Simulation summary

TiTaNbSi6 (P2) by r2SCAN => volume 14.3 Å³ per atom
Li6SiWTe8 (P-42m) by PBE => energy of formation -0.50 eV per atom
GeSi5N8 (Pm), -1% biaxial strain in the (001) plane by GFN1-xTB (tight binding) => calculated smallest direct gap 4.175 eV
TaOS (Pmn21) by PBEsol => density of states within about 0.2 eV of the Fermi level 0.520 states/eV per atom
HfVO4 (Pc), -3% biaxial strain in (001), no Poisson relaxation by r2SCAN => net moment 0.17 μB per atom
AgCuN (P63/mmc) by r2SCAN => calculated band gap 0.00 eV
W3MoO12 (I4mm) by LDA => lattice constant a 7.495 Å, lattice constant c 7.776 Å, density 6.382 g/cm³, mean distance to the nearest neighbour 1.823 Å, shortest distance from W to its first shell of neighbours 1.756 Å, longest distance from W to its first shell of neighbours 2.115 Å
TaNbW2S8 (Pmm2) by PBE+D3(BJ) => energy of formation -1.04 eV per atom
BiSbTe3 (R3m) by GW (G0W0 from PBE) (remark: doubtful: the k-mesh, or the interpolation on it, may be too coarse) => calculated band gap 0.27 eV
Cu2Al2SSe3 (C2) by LDA => energy of formation -0.72 eV per atom
GeSiO4 (P21), +1.5% biaxial strain in (001), no Poisson relaxation by PBE (remark: doubtful) => hole mass (harmonic mean over directions) 2.507 m_e
LuZn3PAs2 (P-6m2), -0.5% uniaxial strain along [0001] by PBEsol+U => energy relative to the unstrained cell 0.331 meV/atom, uniaxial stress, positive in tension -0.852 GPa
MgCdZn2O4 (Cm) by PBEsol => energy of formation -1.65 eV per atom
goethite (HFeO2) (Pnma), no spin by r²SCAN+rVV10 (remark: doubtful: it includes the strain energy of another functional's geometry) => energy relative to the ferromagnetic start 765.8 meV per Fe atom
Sc6InN7 (C2/m) by MACE-MPA-0 (machine-learned potential) => energy of formation -1.64 eV per atom
SnGeSeTe (P4/mmm) by PET-OMat-S (machine-learned potential) (remark: without LO-TO splitting) => top optical phonon 98 cm⁻¹